r²SCAN+rVV10 run on RaInSb (Pnma) finished: EF-referenced center of mass of the occupied Sb 5p partial DOS = -1.99 eV
r²SCAN+rVV10 run on La2SbS (R-3m, no. 166) finished: EF-referenced center of mass of the occupied Sb 5p partial DOS = -2.26 eV, number of 3p electrons per sulfur atom in filled states = 4.6, EF-referenced center of mass of the occupied S 3p partial DOS = -4.46 eV
r²SCAN+rVV10 run on Ta2TiIn2Se6 (C2/m, no. 12) finished: EF-referenced center of mass of the occupied Ta 5d partial DOS = -3.02 eV, number of 4p electrons per selenium atom in filled states = 4.5, EF-referenced center of mass of the occupied Se 4p partial DOS = -3.62 eV
r2SCAN run on Cr8InCu3S16 (R3m, no. 160) finished: EF-referenced center of mass of the occupied Cr 3d partial DOS = -2.35 eV, number of 3p electrons per sulfur atom in filled states = 4.7, EF-referenced center of mass of the occupied S 3p partial DOS = -3.39 eV
r2SCAN run on Pt2EuAs2 (P4/nmm, no. 129) finished: EF-referenced center of mass of the occupied As 4s partial DOS = -11.74 eV, number of 4p electrons per arsenic atom in filled states = 3.4, EF-referenced center of mass of the occupied As 4p partial DOS = -4.46 eV
r²SCAN+rVV10 run on BiMnSn2Se5 (Cmc21) finished: EF-referenced center of mass of the occupied Sn 5s partial DOS = -5.73 eV, number of 5p electrons per tin atom in filled states = 1.9, number of 4p electrons per selenium atom in filled states = 4.5, EF-referenced center of mass of the occupied Se 4p partial DOS = -2.53 eV
r²SCAN+rVV10 run on SnCrS3 (P21/m, no. 11) finished: EF-referenced center of mass of the occupied S 3p partial DOS = -3.73 eV
r²SCAN+rVV10 run on ThMnRbS3 (Cmcm, no. 63) finished: EF-referenced center of mass of the occupied Th 5f partial DOS = -3.21 eV, number of 3p electrons per sulfur atom in filled states = 4.7, EF-referenced center of mass of the occupied S 3p partial DOS = -4.42 eV
r2SCAN run on ScZrCS (P-6m2) finished: EF-referenced center of mass of the occupied S 3p partial DOS = -4.62 eV
r2SCAN run on NbTiCP (P63mc, no. 186) finished: EF-referenced center of mass of the occupied P 3p partial DOS = -3.74 eV
r2SCAN run on VCr2Tl2Se6 (C2/m, no. 12) finished: EF-referenced center of mass of the occupied V 3d partial DOS = -1.78 eV, number of 4p electrons per selenium atom in filled states = 4.6, EF-referenced center of mass of the occupied Se 4p partial DOS = -2.76 eV
r2SCAN run on Y4GePSe2 (P2/m, no. 10) finished: EF-referenced center of mass of the occupied P 3p partial DOS = -3.25 eV, number of 4p electrons per selenium atom in filled states = 4.7, EF-referenced center of mass of the occupied Se 4p partial DOS = -4.60 eV
r²SCAN+rVV10 run on Bi5HfY3 (P63/mcm, no. 193) finished: EF-referenced center of mass of the occupied Bi 6p partial DOS = -2.81 eV
r2SCAN run on CuSnSbS4 (Imma) finished: EF-referenced center of mass of the occupied Sb 5s partial DOS = -8.23 eV, number of 5p electrons per antimony atom in filled states = 2.3, number of 3p electrons per sulfur atom in filled states = 4.7, EF-referenced center of mass of the occupied S 3p partial DOS = -3.68 eV
r²SCAN+rVV10 run on Th4GeTe4 (C2/m, no. 12) finished: EF-referenced center of mass of the occupied Ge 4p partial DOS = -2.18 eV, number of 5s electrons per tellurium atom in filled states = 1.6, EF-referenced center of mass of the occupied Te 5s partial DOS = -11.75 eV, number of 5p electrons per tellurium atom in filled states = 4.3, EF-referenced center of mass of the occupied Te 5p partial DOS = -3.46 eV
r²SCAN+rVV10 run on Ce2AsTe3 (P-4m2, no. 115) finished: EF-referenced center of mass of the occupied As 4p partial DOS = -2.66 eV, number of 5s electrons per tellurium atom in filled states = 1.7, EF-referenced center of mass of the occupied Te 5s partial DOS = -11.16 eV, number of 5p electrons per tellurium atom in filled states = 4.3, EF-referenced center of mass of the occupied Te 5p partial DOS = -2.83 eV
r2SCAN run on Ga3V4Y2C3 (C2/c, no. 15) finished: EF-referenced center of mass of the occupied Ga 4p partial DOS = -3.19 eV, number of 2p electrons per carbon atom in filled states = 3.2, EF-referenced center of mass of the occupied C 2p partial DOS = -3.86 eV
r²SCAN+rVV10 run on La8SnSb3Te4 (R-3m) finished: EF-referenced center of mass of the occupied Te 5s partial DOS = -12.00 eV, number of 5p electrons per tellurium atom in filled states = 4.4, EF-referenced center of mass of the occupied Te 5p partial DOS = -3.77 eV
r²SCAN+rVV10 run on AgMgIn2Te4 (Fmm2) finished: EF-referenced center of mass of the occupied Te 5s partial DOS = -11.96 eV, number of 5p electrons per tellurium atom in filled states = 4.6, EF-referenced center of mass of the occupied Te 5p partial DOS = -3.41 eV
r2SCAN run on Hf2Nb4C3As3 (C2/c) finished: EF-referenced center of mass of the occupied As 4s partial DOS = -11.69 eV, number of 4p electrons per arsenic atom in filled states = 3.6, EF-referenced center of mass of the occupied As 4p partial DOS = -3.71 eV
r²SCAN+rVV10 run on InY4AsTe2 (P2/m, no. 10) finished: EF-referenced center of mass of the occupied Te 5p partial DOS = -3.92 eV
r²SCAN+rVV10 run on copper indium ditelluride (R3m, no. 160) finished: EF-referenced center of mass of the occupied Te 5s partial DOS = -12.14 eV, number of 5p electrons per tellurium atom in filled states = 4.5, EF-referenced center of mass of the occupied Te 5p partial DOS = -3.72 eV
r2SCAN run on EuCu6P2 (P4/mmm) finished: EF-referenced center of mass of the occupied P 3p partial DOS = -3.96 eV
r²SCAN+rVV10 run on Np3CaCs3S8 (R-3m, no. 166) finished: EF-referenced center of mass of the occupied S 3p partial DOS = -2.79 eV
r2SCAN run on Cu3GeSe4 (I-42m) finished: EF-referenced center of mass of the occupied Se 4p partial DOS = -3.59 eV
r²SCAN+rVV10 run on Ce3CaK4S8 (R-3m, no. 166) finished: EF-referenced center of mass of the occupied S 3p partial DOS = -2.48 eV
r2SCAN run on Y4CAsSe2 (P2/m, no. 10) finished: EF-referenced center of mass of the occupied As 4p partial DOS = -3.15 eV, number of 4p electrons per selenium atom in filled states = 4.7, EF-referenced center of mass of the occupied Se 4p partial DOS = -4.37 eV
r²SCAN+rVV10 run on Y2GeTe (R-3m, no. 166) finished: EF-referenced center of mass of the occupied Te 5s partial DOS = -11.76 eV, number of 5p electrons per tellurium atom in filled states = 4.6, EF-referenced center of mass of the occupied Te 5p partial DOS = -3.40 eV
r²SCAN+rVV10 run on Y4BaTe6 (Cmcm, no. 63) finished: EF-referenced center of mass of the occupied Te 5p partial DOS = -3.71 eV
r2SCAN run on SmAsSe (P4/nmm) finished: EF-referenced center of mass of the occupied Se 4p partial DOS = -2.24 eV
r2SCAN run on Co12Yb2P7 (P-6, no. 174) finished: EF-referenced center of mass of the occupied P 3p partial DOS = -5.44 eV
r²SCAN+rVV10 run on Y4CAs (C2/c, no. 15) finished: EF-referenced center of mass of the occupied As 4p partial DOS = -2.93 eV